First-principles data

formula & system & functional & remark & reaction enthalpy ΔH at T = 298 K [eV] \\
\hline
the reaction Ni(tmeda)Cl2(g) + 10/3 SiH2I2(g) → NiSi(s) + tmeda(g) + 5/3 SiI4(g) + 2/3 SiHCl3(g) + 3 H2(g) & tmeda: tetramethylethylenediamine & ωB97M-V with measured sublimation enthalpies and rev-vdW-DF2's formation energy of the solid & this method missed its lab check & -1.54 \\
reaction TiCl4(g) + 11/2 SiH4(g) → TiSi2(s) + 1/2 SiCl2(g) + 3 SiH3Cl(g) + 13/2 H2(g) & - & ωB97M(2) with measured sublimation enthalpies and rev-vdW-DF2's formation energy of the solid & the same calculation in ωB97M-V missed its lab check & -0.20 \\
reaction Ru(cymene)(chd)(g) + 69/4 O2(g) → Ru(s) + 16 CO2(g) + 17/2 H2(g) + 5/2 H2O(g) & chd: 1,3-cyclohexadiene, cymene: p-cymene & CCSD(T) with measured sublimation enthalpies & - & -72.24 \\
reaction Pt(CH3)2(cod)(g) + 25/4 O2(g) → Pt(s) + 10 CO(g) + 13/2 H2(g) + 5/2 H2O(g) & cod: 1,5-cyclooctadiene & ωB97M(2) with measured sublimation enthalpies & the same calculation in ωB97M-V missed its lab check & -18.26 \\
the reaction RhF6(g) + 2 (CH3)2NNH2(g) → Rh(s) + 2 CH3NCH2(g) + N2(g) + 6 HF(g) & - & CCSD(T) with measured sublimation enthalpies & - & -10.76 \\
reaction of WCl$_{6}$ gas with 3 HCOOH gas to form solid tungsten, 3 CO$_{2}$(g) and 6 HCl(g) & - & ωB97M-V with measured sublimation enthalpies & this method missed its lab check & -0.75 \\
the reaction Cu(hfac)2(g) + 2 Al(CH3CH(CH2)CH3)3(g) → CuAl2(s) + 3/2 CF3CHCHC(CF3)O(g) + 6 CH3C(CH2)CH3(g) + 5/2 CO(g) + H2(g) + 3 HF(g) & hfac: hexafluoroacetylacetonate & ωB97M-V with measured sublimation enthalpies and rev-vdW-DF2's formation energy of the solid & this method missed its lab check & 3.54 \\
reaction Ni(Me-amd)2(g) + 4 O2(g) → Ni(s) + 4 CO2(g) + 4 HCN(g) + 7 H2(g) & Me-amd: N,N'-dimethylacetamidinate & ωB97M(2) with measured sublimation enthalpies & the same calculation in ωB97M-V missed its lab check & -11.19 \\
reaction MoO2(acac)2(g) + H2(g) → Mo(s) + 6 CO(g) + 4 CH4(g) & acac: acetylacetonate & CCSD(T) with measured sublimation enthalpies & - & 2.41 \\
IrH(PF$_{3}$)$_{4}$ + N$_{2}$O reaction IrH(PF$_{3}$)$_{4}$(g) + 4 N$_{2}$O(g) → Ir(s) + 4 POF$_{3}$(g) + 1/2 H$_{2}$(g) + 4 N$_{2}$(g) & - & ωB97M-V with measured sublimation enthalpies & this method missed its lab check & -12.89 \\
reaction 5 Ni(CH2CHCH2)Cp(g) + 13 Al(C2H5)3(g) → Ni5Al3(s) + 5 Al(C2H5)2Cp(g) + 5 Al(CH2CHCH2)(C2H5)2(g) + 19 C2H4(g) + 19/2 H2(g) & - & CCSD(T) with measured sublimation enthalpies and rev-vdW-DF2's formation energy of the solid & - & 8.08 \\
reaction 2 Ni(iPr-dad)2(g) + 3 Al(C2H5)3(g) → Ni2Al3(s) + 8 CH3CCH(g) + 9 C2H4(g) + 8 HCN(g) + 33/2 H2(g) & iPr-dad: 1,4-diisopropyl-1,4-diazabutadiene & ωB97M(2) with measured sublimation enthalpies and rev-vdW-DF2's formation energy of the solid & the same calculation in ωB97M-V missed its lab check & 31.58 \\
the reaction 3 [AlCl3]2(g) + 1/2 [ScBr3]2(g) + 6 H2(g) → Al3Sc(s) + 3 AlBrCl2(g) + 12 HCl(g) & - & CCSD(T) with measured sublimation enthalpies and rev-vdW-DF2's formation energy of the solid & - & 16.89 \\
the reaction Mo((CH3)3CN)2(N(CH3)2)2(g) + 2 SiH2I2(g) → MoSi2(s) + 2 CH3C(CH2)CH3(g) + 2 CH3NCH2(g) + 4 H2(g) + 2 I2(g) + N2(g) & - & ωB97M(2) with measured sublimation enthalpies and rev-vdW-DF2's formation energy of the solid & the same calculation in ωB97M-V missed its lab check & 3.80 \\
reaction 1/2 [ScBr3]2(g) + 5/4 Si2H6(g) → ScSi(s) + 3/2 SiBr2(g) + 15/4 H2(g) & - & ωB97M-V with measured sublimation enthalpies and rev-vdW-DF2's formation energy of the solid & this method missed its lab check & 2.80 \\
WSi$_{2}$(s) growth from W(CH$_{3}$)$_{6}$ and Si$_{2}$H$_{6}$ vapors with 3 H$_{2}$ and 6 CH$_{3}$ as gaseous by-products per formula unit & - & CCSD(T) with measured sublimation enthalpies and rev-vdW-DF2's formation energy of the solid & - & 4.57 \\
reaction Co(iPr-amd)2(g) + 9/5 SiH(CH3)3(g) → Co(s) + 9/5 Si(CH3)3(N(C(CH3)(NCH(CH3)2))(CH(CH3)2))(g) + 2/5 HCN(g) + 6/5 CH4(g) & iPr-amd: N,N'-diisopropylacetamidinate & ωB97M-V with measured sublimation enthalpies & this method missed its lab check & -1.85 \\
the reaction Ru(acac)2(CO)2(g) + Al(CH3)3(g) → RuAl(s) + 9/4 CHCCCH(g) + 6 CO(g) + 37/4 H2(g) & acac: acetylacetonate & CCSD(T) with measured sublimation enthalpies and rev-vdW-DF2's formation energy of the solid & - & 14.48 \\
reaction 5 Ti(CH3)2Cp2(g) + 13 SiH3N(CH3)2(g) → Ti5Si3(s) + 10 cyclo[CH(SiH3)CHCHCHCH](g) + 13 CH3NCH2(g) + 5 C2H4(g) + 16 H2(g) & - & ωB97M-V with measured sublimation enthalpies and rev-vdW-DF2's formation energy of the solid & this method missed its lab check & 23.06 \\
the reaction 3 RhF6(g) + 17/2 SiH3N(CH3)2(g) → Rh3Si4(s) + 9/2 SiF4(g) + 17/2 HN(CH3)2(g) + 17/2 H2(g) & - & CCSD(T) with measured sublimation enthalpies and rev-vdW-DF2's formation energy of the solid & - & -59.88 \\
the reaction Al(CH3CH(CH2)CH3)3(g) + 1/4 [CuCl]4(g) → Cu(s) + Al(CH3CH(CH2)CH3)2Cl(g) + CH3C(CH2)CH3(g) + 1/2 H2(g) & - & CCSD(T) with measured sublimation enthalpies & - & -0.37 \\
reaction 5 MoO2Cl2(g) + 11/2 SiH3CH3(g) → Mo5Si3(s) + 5/2 SiCl4(g) + 11/2 CO(g) + 33/2 H2(g) + 9/4 O2(g) & - & ωB97M(2) with measured sublimation enthalpies and rev-vdW-DF2's formation energy of the solid & the same calculation in ωB97M-V missed its lab check & 9.54 \\
reaction Co(EtCp)2(g) + H2(g) + 2 SiH4(g) → CoSi2(s) + 7 C2H4(g) & - & ωB97M(2) with measured sublimation enthalpies and rev-vdW-DF2's formation energy of the solid & the same calculation in ωB97M-V missed its lab check & 1.58 \\
reaction Ni(CH2CHCH2)Cp(g) + 13 AlH(CH3)2(g) → NiAl3(s) + Al(CH2CHCH2)(CH3)2(g) + AlCp(g) + 8 Al(CH3)3(g) + 13/2 H2(g) & - & CCSD(T) with measured sublimation enthalpies and rev-vdW-DF2's formation energy of the solid & - & -6.65 \\